First-principles data

CuAu-ordered Ga$_{0.5}$Al$_{0.5}$As, gallium vacancy by HSE06 hybrid DFT (remark: further charges may be stable) -> transition level above valence band (+1/-1) 0.69 eV, transition level below conduction band (+1/-1) 1.16 eV, transition level above valence band (-1/-2) 0.81 eV, transition level below conduction band (-1/-2) 1.03 eV, transition level above valence band (-2/-3) 1.19 eV, transition level below conduction band (-2/-3) 0.66 eV
Ba2ZnAs2 (Ibam), (110) surface, ending in Ba over As, from the bulk band edges by HSE06 hybrid DFT -> electron affinity 1.36 eV
C6H8ClCuN2 (C2/c), (100) surface, ending in 2 H over H by r2SCAN+rVV10 -> surface energy 0.13 J/m²
Y$_{2}$ZnSe$_{4}$ spinel, yttrium-on-zinc antisite defect, in the growth limit that most favours this defect by r2SCAN+rVV10 with HSE06 band edges -> formation energy with Fermi level in mid gap -0.42 eV
PdIrSe$_{4}$ (P2/m, #10) by r2SCAN+rVV10 -> theoretical layer band gap 0.00 eV, theoretical layer gap of one spin 0.66 eV
CuZn$_{2}$AlSe$_{4}$ (I$\bar{4}$2m, #121), copper-on-zinc antisite defect by r2SCAN with HSE06 band edges -> unpaired electrons (charge 0) 1, unpaired electrons (charge -1) 0.00
Sr$_{4}$Bi$_{2}$O (I4/mmm, #139), strontium diffusion via vacancies, ion charge: 2, path: the easiest by r2SCAN+rVV10 on a learned potential's paths -> migration barrier 0.91 eV
Cu2BeSnS4 (I-42m), (103) surface, ending in half a plane of Cu over S, from the bulk band edges by r2SCAN meta-GGA -> ionization potential 5.39 eV
4H-SiC (P6$_{3}$mc, #186), carbon–phosphorus complex (C$_\text{i}$–P$_\text{C}$) by HSE06 hybrid DFT (remark: P_C–C_i(+3) has rearranged away from the named sites) -> binding energy (positive if they attract) (Fermi level at the valence band's top) -0.78 eV
orthorhombic SiAs$_{2}$, hydrogen interstitial, in the growth limit that most favours this defect by r2SCAN+rVV10 with HSE06 band edges -> formation energy with Fermi level at valence band top (charge +1) 0.93 eV, formation energy with Fermi level at valence band top (charge 0) 2.29 eV, formation energy with Fermi level at valence band top (charge -1) 2.44 eV
NbP$_{2}$ (C2/m, #12), (001) surface, terminated by half a plane of P, with P beneath by r2SCAN meta-GGA -> work function 4.86 eV
Mg6Se5S (C2/m), self-trapped hole by r2SCAN meta-GGA -> trapping energy 0.02 eV, level above valence band 0.81 eV, distortion energy 0.79 eV
V$_{6}$O$_{13}$ (Fmmm, #69), (013) surface, O-terminated, with O and VO beneath by r2SCAN meta-GGA -> work function 5.20 eV
Ru3Al2B2 (Cmmm), neutral B vacancy, B-rich by r2SCAN meta-GGA -> unrelaxed formation energy -0.88 eV, change of net moment 0.0 μB
Ba$_{4}$IrO$_{6}$ (R$\bar{3}$c, #167), (10$\bar{1}$1) surface, O-terminated, with 2 Ba beneath and, on the other side, Ba-terminated, with 2 O beneath by r2SCAN meta-GGA -> mean surface energy 0.93 J/m², mean tensile surface stress averaged over directions 0.6 N/m
Ca$_{4}$Ni$_{3}$C$_{5}$ (C2/m, #12), (100) surface, Ca-terminated, with C beneath by r2SCAN meta-GGA -> outer atoms move out from slab middle (Ca) -0.33 Å
Zn3BeS4 (I-42m), interstitial H by r2SCAN with HSE06 band edges -> transition level above valence band (+1/-1) 2.14 eV, transition level below conduction band (+1/-1) 1.86 eV
Ag$_{2}$GaAlO$_{4}$ (P$\bar{3}$m1, #164), cobalt replacing gallium by DD-RSH-CAM -> transition level above valence band (0/-1) 1.41 eV, transition level below conduction band (0/-1) 1.66 eV
Hf$_{5}$TaC$_{6}$ (C2/m, #12), isolated Al solute atom by r2SCAN meta-GGA (remark: it replaces Hf; with a chemical potential of -2.21 eV for the replaced atom) -> heat of solution from its element 1.31 eV
Cu$_{5}$Sc$_{5}$O$_{13}$ (P1, #1), (100) surface, O-terminated, with Sc beneath, from the bulk band edges by r2SCAN meta-GGA -> ionization potential 6.37 eV
La$_{3}$CuSiSe$_{7}$ (P6$_{3}$, #173), chromium replacing copper by HSE06 hybrid DFT -> transition level above valence band (+2/+1) 0.76 eV, transition level below conduction band (+2/+1) 1.51 eV, transition level above valence band (+1/0) 1.44 eV, transition level below conduction band (+1/0) 0.84 eV
ErTmGeI$_{2}$ (R3m, #160) by r2SCAN+rVV10 (remark: 4f levels left out) -> exfoliation energy 14.4 meV/Å², exfoliation energy 43 meV/atom, layer step in vacuum level 0.02 eV, layer thickness between outermost nuclei 7.00 Å
Ag$_{2}$InGaS$_{4}$ (I$\bar{4}$, #82), (110) surface, S-terminated, with AgIn beneath, from the bulk band edges by HSE06 hybrid DFT -> ionization potential 6.43 eV
Al$_{2}$(CN$_{2}$)$_{3}$ (R$\bar{3}$c, #167), (01$\bar{1}$2) surface, N-terminated, with C beneath by r2SCAN meta-GGA -> surface energy 0.54 J/m²
Sn$_{2}$TaSe$_{6}$ (C2/m, #12) by r2SCAN+rVV10 -> theoretical layer band gap 0.00 eV
MgZrN$_{2}$ (I4$_{1}$/amd, #141), lithium replacing magnesium by HSE06 hybrid DFT -> transition level above valence band (0/-1) 0.00 eV, transition level below conduction band (0/-1) 1.60 eV
2H-MoS2 (P63/mmc), Au on Mo's site, in the growth that favours it most by r2SCAN+rVV10 with HSE06 band edges -> formation energy with Fermi level at valence band top (charge +1) 4.16 eV, formation energy with Fermi level at valence band top (charge 0) 4.30 eV, formation energy with Fermi level at valence band top (charge -1) 5.02 eV, formation energy with Fermi level at valence band top (charge -2) 6.27 eV
Na$_{2}$PdCl$_{4}$ (P4/ncc, #130), (001) surface, PdCl$_{4}$-terminated, with 4 Na beneath by r2SCAN meta-GGA -> filled surface states above valence top 0.19 eV, tensile surface stress averaged over directions 0.1 N/m
Na$_{2}$Se$_{2}$ (P6$_{3}$/mmc, #194), (0001) surface, terminated by half a plane of Na, with Se beneath by r2SCAN+rVV10 -> tensile surface stress averaged over directions -0.5 N/m
MnTiVSe$_{2}$S$_{2}$ (Cm, #8), (201) surface, terminated by half a plane of Mn, with S beneath, from the bulk band edges by r2SCAN meta-GGA -> electron affinity 4.16 eV
ordered Zr$_{0.75}$Ti$_{0.25}$N (R$\bar{3}$m, #166) by r2SCAN meta-GGA -> volume 11.4 Å³ per atom
Bi$_{2}$WO$_{6}$ (Pca2$_{1}$, #29), fluorine replacing oxygen, Wyck. 4a, frac. coords. 0.07 0.14 0.61, most defect-favoring growth limit by r2SCAN with HSE06 band edges -> formation energy with Fermi level in mid gap -0.86 eV